Formula, Space group, Method, Remark, Result, observed
SnGeSe3, P-31m, r2SCAN+rVV10, -, elastic stiffness C11 78.0 GPa; elastic stiffness C12 29.7 GPa; elastic stiffness C13 13.3 GPa; elastic stiffness C33 36.9 GPa; elastic stiffness C44 8.2 GPa; elastic stiffness C15 4.5 GPa, -
V(CO3)2, C2/c, r2SCAN+U, -, shortest C–O bond length 1.25 Å; shortest V–O bond length 1.84 Å, -
Sc4SbPSe2, P2/m, DFT (r2SCAN), -, average Bader volume per Sc atom 11.5 Å³; average Bader volume per Sb atom 34.8 Å³; average Bader volume per P atom 29.0 Å³; average Bader volume per Se atom 30.4 Å³, -
Ti2Fe3Sb2, R3m, DFT (r2SCAN), -, average Bader volume per Ti atom 10.5 Å³; average Bader volume per Fe atom 13.8 Å³; average Bader volume per Sb atom 22.2 Å³, -
ZnNiP2O7, P-1, r2SCAN+U shifted to the HSE06 gap, -, "refractive index (589 nm, 5° from c) 1.72; refractive index for 589 nm light polarised at an angle of 12° to the a-axis 1.75; refractive index for 589 nm light polarised at an angle of 26° to the b-axis 1.75", -
SrLaCo2Si2, P4mm, DFT (r2SCAN), -, magnitude of the La quadrupole coupling constant 40.1 MHz; max. NQR freq. (La) 8.60 MHz; Co-site Vzz -3.68 ×10²¹ V/m²; Co quadrupolar asymmetry parameter ηQ 0.05; magnitude of the Co quadrupole coupling constant 37.3 MHz; max. NQR freq. (Co) 8.00 MHz, -
ScHfZnGa, F-43m, DFT (r2SCAN), -, formation energy from the elements -0.41 eV/atom, -
Rh7Pt3, C2/m, DFT (r2SCAN), -, g(EF) 1.50 per eV per atom, -
Y5In3Al, P6_3/mcm, DFT (r2SCAN), -, 4d-projected local density of states at the Fermi level per eV per yttrium atom 0.75; 5s-projected local density of states at the Fermi level per eV per indium atom 0.018; 5p-projected local density of states at the Fermi level per eV per indium atom 0.32; 3p-projected local density of states at the Fermi level per eV per aluminum atom 0.29, -
ZnAl2Te4, Fd-3m, r2SCAN+rVV10, -, modulus of rigidity 27.8 GPa; Young modulus 71.9 GPa; lateral contraction ratio ν 0.29; calculated density 5.50 g/cm³; bulk modulus 57.5 GPa; universal elastic anisotropy index 1.3, "ZnAl2Te4 (chalcopyrite type, I-4): density 4.965 g/cm³ (calculated from X-ray cell)"
Ca3LaAu4, Im-3m, DFT (r2SCAN), -, absorption cross section per unit volume of a small sphere in water from 400 to 700 nm 38 μm²/μm³; absorption cross section per unit volume of a small sphere in water from 700 to 1350 nm 7.1 μm²/μm³, -
ScPt2Si, Cmcm, DFT (r2SCAN), "metallic, and in good metals electrons carry most of the heat", B/G 2.42; compressional wave velocity 4.92 km/s; S-wave velocity VS 2.54 km/s; average speed of sound 2.84 km/s; Debye temperature 337 K; minimum lattice contribution to the thermal conductivity 0.88 W/(m·K), -
SrYAgCl6, P-31c, r2SCAN+rVV10, -, electron effective mass 3.10 m_0, -
Pd5Pt4Al4, I4/m, DFT (r2SCAN), -, g(EF) 0.35 per eV per atom, -
Ca2PaPuN4, P2/m, DFT (r2SCAN), -, average volume per atom 15.5 Å³/atom, -
Rb6I2BrCl2, C2/m, r2SCAN+rVV10, -, shortest Rb–Cl bond length 3.30 Å; shortest Rb–Br bond length 3.41 Å; shortest Rb–I bond length 3.59 Å, -
Ba8CuAu3, R-3m, r2SCAN+rVV10, -, saturation magnetization 0.015 T; electron spin polarisation at εF 5 %, -
MnIr6Zn, P4/mmm, DFT (r2SCAN), -, magnetic moment per atom 0.00 μ_B/atom, -
GaAlS3, Cmc2_1, r2SCAN+rVV10, -, calculated dE_g^dir/d ln V 3.23 eV; bulk modulus 36.4 GPa, -
HfTi2Ru, P4/mmm, DFT (r2SCAN), -, reflectance dip wavelength 400 nm; dip reflectance 53 %, -
AgAlSnS4, Imma, DFT (r2SCAN), -, Sn-site Vzz -3.50 ×10²¹ V/m²; Sn quadrupolar asymmetry parameter ηQ 0.51, -
EuB12H12, P31c, DFT (r2SCAN), -, depth of the other spin channel's band edge below the valence band maximum 3.62 eV; energy of the other spin channel's band edge above the conduction band minimum 0.26 eV, -
GaAl2SnSe6, C2/c, r2SCAN+rVV10, -, hole effective mass at 16° from [10−1] 2.0 m_0; hole effective mass at 22° from [101] 2.7 m_0; hole effective mass along b 4.6 m_0, -
Ir4GaAl3, P4/mmm, DFT (r2SCAN), -, interband contribution to ε2 at 3 eV 12; interband contribution to ε2 at 5 eV 8.0, -